Calculated properties

According to HSE, P on Cd's site in zinc-blende CdS [F-43m] (remark: this charge state isn't settled) has a nearest-neighbour P–S distance, charge state +3 of 2.08 Å, a P dopant offset from the lattice site at q = +3 of 0.02 Å, a nearest-neighbour P–S distance, charge state +1 of 2.18 Å and a P dopant offset from the lattice site at q = +1 of 0.11 Å.
At the r2SCAN+rVV10 level, ZrO₂:B (Pca2₁, 6.25% cation-site substitution, 1.56% of O sites vacant for charge balance) (zero stress, one Zr₃₀B₂O₆₃ special quasirandom structure (SQS)) shows a mass density ρ of 5.783 g cm⁻³ and an effective polar phonon frequency ω_eff of 313 1/cm.
According to transition-state theory on RPBE with PBEsol's prefactor, Rh/Rh(111), single adatom at a B-type step with alternating Rh and Ta edge atoms (remark: the same calculation in r2SCAN+rVV10 missed its lab check on barriers; the added element's arrangement is assumed) has a terrace hopping rate per path at 25 °C of 6.1e+08 s⁻¹, a terrace hopping rate per path at 100 °C of 3.2e+09 s⁻¹, a terrace hopping rate per path at 250 °C of 2.1e+10 s⁻¹ and a terrace hopping rate per path at 400 °C of 6.1e+10 s⁻¹.
At the r2SCAN+rVV10 level, cubic (B1) Al₀.₆₇Sc₀.₃₃N with 8.33% cation-site Be and 8.33% anion-site O substitution (zero stress, one Al₂₈Sc₁₆Be₄N₄₄O₄ special quasirandom structure (SQS)) (remark: not checked against measurements) shows a unit-cell parameter a of 4.211 Å.
At the HSE06 on r2SCAN geometries level, an O atom (bonded to 1 In and 3 Zn; 3.66 Å from the defect) at an O vacancy holding two H (charge +2; as one H on metal and a hydroxyl; the missing O was bonded to 3 In and 1 Zn; nearest metals Zn at 1.9 Å, In at 2.0 Å, In at 2.3 Å, In at 2.9 Å and Zn at 3.7 Å) in In-Ga-Zn oxide (amorphous, 1:1:2 metal atomic ratio) (remark: such values missed their lab check; a learned potential made the glass) shows a C_Q(¹⁷O) of 1.94 MHz.
According to r2SCAN with HSE06 band edges, Sr at the In position (SrIn) in bixbyite indium(III) oxide (Wyckoff 8a site with 6 O neighbours, mean distance 2.18 Å, under the most favourable growth conditions, Δμ_Sr = -5.3 eV and Δμ_In = -2.98 eV relative to the elemental phases) (remark: not checked against measurements) has a defect formation energy of the +2 charge state for E_F at the valence band edge of 1.87 eV, a defect formation energy of the -1 charge state for E_F at the valence band edge of 3.62 eV and an energy of defect formation with the Fermi level at the gap centre of 2.32 eV.
According to ωB97X-D3(BJ), the reactant-complex minimum on the gas-phase potential energy surface for the protolysis TiCl₄ + HN(CH₃)₂ → Ti(N(CH₃)₂)Cl₃ + HCl (in the singlet electronic state) has an entropy difference ΔS vs. free reactants (298 K, 1 bar) of -165.2 J/(mol K) and a q_Hirshfeld (first reactant fragment) of -0.22 e.
At the HSE06 ΔSCF on r2SCAN geometries level, an O atom (neighbours Ga at 1.81 Å (which has 4 O), Ga at 1.84 Å (4 O), Zn at 2.04 Å (4 O)) in amorphous GaZnO_x (Ga/Zn = 2/1) (pristine, quenched model 1) (remark: not checked against measurements; a learned potential made the glass) shows an O 1s BE shift vs. mean O BE of the defect-free film of 0.10 eV.
According to HSE, a zinc–oxygen divacancy (VZn–VO) in B4 zinc oxide (charge +1, spin 1/2, about C1 symmetry, nucleus: O with 3 Zn at 1.89 to 1.90 Å, 3.5 Å from the atom with the most spin) has a principal component of A(¹⁷O) with the smallest absolute value of -0.01 MHz, a ¹⁷O A-tensor eigenvalue of intermediate magnitude of -0.02 MHz, a ¹⁷O A-tensor eigenvalue of largest magnitude of -10.4 MHz and a core contribution to the ¹⁷O Fermi contact term of 2.89 MHz.
According to RPBE//rev-vdW-DF2, the reaction H2* → 2 H* on Al/Sc-terminated Al3Sc(111) precovered with 13.8 N per nm² (periodic surface cell of 1.16 square nanometres) (remark: the surface itself rearranges; the layer rearranges into a lower form than its reference; counts from the reactant's rearranged layer; the layer is metastable) has a reaction barrier measured from the adsorbed reactant of 0.97 eV and a reverse activation barrier from the separately adsorbed products of 2.18 eV.
At the r2SCAN-D4//ωB97X-D3(BJ) level, the Ta + SH dissociation channel of the isolated Ta(SH) molecule (remark: not checked against measurements; a ground state's spin is unsure; an atom's spin-orbit lowering may be too small) shows a bond cleavage energy at 0 K of 3.62 eV.
At the HSE level, vanadium (V, which isn't a vacancy) on Ga's site in InGaZnO4 [P2/m] (Ga and Zn ordered in rows, charge +1, spin 1/2, about Cs symmetry, nucleus: Zn with 4 O at 1.96 to 2.02 Å, 3.25 Å from the atom with the most spin, mean of 2 alike) shows a zinc-67 nuclear quadrupole coupling constant (NQCC) of -7.55 MHz, a quadrupolar asymmetry parameter η_Q of 0.64, an atomic spin population (Voronoi partitioning) of 0.002 electrons, an integrated s spin density inside the atomic PAW sphere of 0.001 electrons and a p-orbital spin population in the atom's PAW sphere of 0.001 electrons.
At the PBE0-D3(BJ)//ωB97X-D3(BJ) level, the gas-phase dissociative electron attachment e⁻ + Zr(MeCp)(OMe) → Zr(MeCp) + OCH3⁻ (remark: not checked against measurements; a ground state's spin is unsure) shows a thermochemical threshold at 0 K of 3.57 eV.
At the DFT-LDA level, wurtzite Al₀.₇₅Sc₀.₂₅N alloyed with Ga at 16.7% of the cation sites ((0001) film, biaxial strain ε = -3%, one Al₂₈Sc₁₂Ga₈N₄₈ quasirandom cell, lowest-lying unconstrained +P to −P path found, 48 f.u.) (remark: not checked against measurements) shows a switching barrier E_b of 93.8 meV per formula unit.
At the RPBE + a Boltzmann size-effect model level, ScPd [Pm-3m] (averaged over orientations, single crystal with fully diffuse surfaces) (remark: not checked against measurements; its bulk resistivity comes from a calculation that missed its lab check; the phonons aren't converged) shows a thin-film resistivity at 295 K and 5 nm thickness of 18.7 μΩ-cm, a thin-film resistivity at 295 K and 10 nm thickness of 14.5 μΩ-cm, a thin-film resistivity at 295 K and 20 nm thickness of 12.3 μΩ-cm and a thin-film resistivity at 295 K and 50 nm thickness of 11.1 μΩ-cm.
According to r2SCAN+rVV10, Au_5 cluster adsorbed on Ag(111) (best structure from the search, no reaction with the substrate) (remark: this method missed its lab check; a larger cell may hold a lower, longer shape) has an energy gain per atom on clustering of isolated adatoms (positive if clustering is favourable) of 0.27 eV, a ΔE for detaching one adatom to infinite separation on the surface of 0.48 eV, a formation energy per metal atom (reference: bulk metal) of 0.45 eV, a binding energy per atom relative to free atoms (positive = bound) of 3.37 eV and an energy to split into supported clusters of 3 and 2 atoms of 0.67 eV.
At the rev-vdW-DF2//r2SCAN+rVV10 level, the etch step *Hf + *OH + HI(g) → *Hf-I + H2O(g) (HI turning OH into H2O) on amorphous HfO₂ with an OH coverage of 6.7 nm⁻² (in-plane supercell area: 1.19 nm2) (remark: not checked against measurements; no saddle was found; one patch of a glass that a learned potential made) shows an effective barrier including desorption, defined as the largest rise from any state to a later state of 0.71 eV.
At the ωB97M-V//ωB97X-D3(BJ) level, the dissociation of Rh(PF₃)₂⁺ into Rh(PF₃)⁺ and PF₃ in the gas phase (remark: not checked against measurements) shows a dissociation energy D_0 of 1.54 eV.
According to r2SCAN+rVV10, Au_5 supported on non-terminated Si(100) with a p(2×2) buckled-dimer structure (best structure from the search, no reaction with the substrate) (remark: this method missed its lab check; may include a change of the surface itself) has an energy gain per atom on clustering of isolated adatoms (positive if clustering is favourable) of 0.08 eV.
At the ωB97M-V//ωB97X-D3(BJ) level, the gas-phase dissociation Te(NH2)(NEtMe)⁻ → Te(NEtMe) + NH2⁻ (remark: not checked against measurements) shows a dissociation energy D_0 of 1.84 eV.
According to PBEsol on r2SCAN geometries, substitutional copper on an tantalum site in a-Ru₅₀Ta₅₀ (averaged over sites) (remark: the same calculation in r2SCAN missed its lab check; a learned potential made the glass; only 2 sites gave a value; sites were chosen for an easy hop of the host's atom) has a vacancy-mechanism activation energy referenced to Ta self-diffusion, ΔE_m − E_b with E_b positive for attraction of -0.27 eV.
At the r2SCAN on r2SCAN+rVV10 geometries level, a surface O atom (bonded to 3 Al, and to Si of the adsorbate; 0.1 Å above the adsorbate-free surface's top heavy atom; one of 3 alike) beside reacted Si2Cl6 (split into Cl5Si2 (on Al and O) and Cl (on Al)) on clean α-Al₂O₃(0001) surface (adsorbed at a surface density of 0.73 × 10¹⁴ per cm²) (remark: other products may be lower) shows a Q_Bader of O (ground state) of -1.67 e, a final-state Bader charge of O, including the core-hole charge of -0.98 e and an initial-state ΔBE(O 1s) range across like atoms (max − min) of 0.11 eV.
According to ωB97X-D3(BJ), the gas-phase protolysis TaCl5 + CH3CH(CH3)OH → Ta(CH3CH(CH3)O)Cl4 + HCl has a ΔS of reaction at 1 bar and 298 K of -14.9 J/(mol K) and a ΔZPE of reaction of -10.9 kJ mol⁻¹.
According to r2SCAN+rVV10, a Cl atom (bonded to Hf; one of 2 alike) of gaseous dichlorobis(cyclopentadienyl)hafnium (HfCp2Cl2) (isolated gas-phase molecule) has a bond length d(Cl-Hf) of 2.40 Å.
According to PBEsol on r2SCAN geometries, an extra Cu atom in amorphous Na2Si2O5 (mean over cells' lowest sites) (remark: not checked against measurements; a learned potential made the glass) has a (2+/1+) charge transition level above the VBM of 0.49 eV and a (1+/1-) charge transition level above the VBM of 3.08 eV.
At the r²SCAN level, the vacancy (VC) in diamond (carbon) (net magnetization 0 μB (q = +2), 1 μB (q = +1)) (remark: one charge would lose its carrier to a band; such barriers missed their lab check, and real ones can be far lower) shows a classical hole capture barrier at charge +1 from the configuration coordinate diagram of 0.12 eV and a Marcus barrier for valence-band hole capture by the +1 charge state of 0.12 eV.
At the CCSD(T)//PBE0-D3(BJ) level, the gas-phase reaction SiF3(dmp) → SiF3 + dmp (dmp: 3-dimethylaminopropyl) (remark: not checked against measurements) shows a ΔH_diss(298 K) of the bond of 432.1 kJ mol⁻¹.
According to r2SCAN on r2SCAN+rVV10 geometries, an O atom (in OH; bonded to H, and to Ir of the surface) of reacted EtCOOH (split into C3H5O (on Ir and O) and OH (on Ir)) on (2×2)-O_fcc/Ir(111) at θ_O = 0.25 (adsorbed at a surface density of 0.98 × 10¹⁴ per cm²) (remark: other products may be lower) has a Q_Bader of O (ground state) of -1.04 e, a final-state Bader charge of O, including the core-hole charge of -0.75 e and an adsorbate Bader electron gain in the core-hole state (overstates charge transfer) of 0.57.
According to ωB97X-D3(BJ), the reactant complex of the gas-phase reaction Si(CH3)2(N(CH3)2)2 + Si(NH2)(OSiH3)3 → Si(CH3)2(N(CH3)2)(NHSi(OSiH3)3) + HN(CH3)2 (singlet; second reactant: a molecular model of an amino group on oxide; surface modeled: silicon oxynitride) has an entropy difference ΔS vs. free reactants (298 K, 1 bar) of -203.4 J/(mol K) and a q_Hirshfeld (first reactant fragment) of 0.08 e.
According to HSE06 on r2SCAN geometries, an O atom (bonded to 1 In and 3 Zn at 1.91 to 2.16 Å) (the 3rd highest in coupling of 3 such) in amorphous InZnO_x (In/Zn = 1/3) (pristine, quenched model 4) (remark: such values missed their lab check; a learned potential made the glass) has a C_Q(¹⁷O) of -3.08 MHz.
According to ωB97M-V//PBE0-D3(BJ), the gas-phase reaction ReI3 → ReI2 + I has a ΔH_diss(298 K) of the bond of 186.4 kJ mol⁻¹, a reaction free energy at 298 K and 1 bar of 155 kJ mol⁻¹, a reaction free energy at 500 K and 1 bar of 132 kJ mol⁻¹ and a reaction free energy at 700 K and 1 bar of 110 kJ mol⁻¹.
At the ωB97X-D3(BJ) level, gaseous BiH (name: bismuth monohydride) shows a d(Bi–H) of 1.783 Å.